formula, system, theory, remark, "log10 k at 100 °C (high-pressure limit, k in cm³ molecule⁻¹ s⁻¹)", "log10 k at 200 °C (high-pressure limit, k in cm³ molecule⁻¹ s⁻¹)", "log10 k at 300 °C (high-pressure limit, k in cm³ molecule⁻¹ s⁻¹)", "log10 k at 400 °C (high-pressure limit, k in cm³ molecule⁻¹ s⁻¹)"
gas-phase reaction Si(CH3)3(N(CH3)2) + Si(OH)3(Si(OH)3) → Si(CH3)3(Si(OH)3) + Si(OH)3(N(CH3)2), "second reactant: a molecular model of an oxygen vacancy, which is an Si-Si bond; surface modeled: silica", transition-state theory with Eckart tunneling on PW6B95-D3(BJ)//ωB97X-D3(BJ), "not checked against measurements; part of the path wasn't followed, so the barrier may be higher", -33.1, -30.0, -28.0, -26.5
gas-phase silyl group transfer between SnCl4 and SiHCl3 producing Sn(SiCl3)Cl3 and HCl, -, transition-state theory with Eckart tunneling on PBE0-D3(BJ)//ωB97X-D3(BJ), not checked against measurements, -41.2, -35.6, -31.9, -29.3
gas-phase reaction between WOCl4 and N2H4 yielding the addition product W(NH2NH)(OH)Cl4, -, transition-state theory with Eckart tunneling on CCSD(T)//ωB97X-D3(BJ), "not checked against measurements; may be far slower at low pressure; its basis overbinds saddles with such heavy atoms, so the barrier is probably too low", -20.2, -19.2, -18.5, -18.0
abstraction reaction SnCl2 + SiH3 → SnCl + SiH3Cl in the gas phase, -, transition-state theory with Eckart tunneling on r²SCAN-D4//ωB97X-D3(BJ), "overstated, as the saddle lies below the reactants", -9.4, -9.7, -10.2, -10.7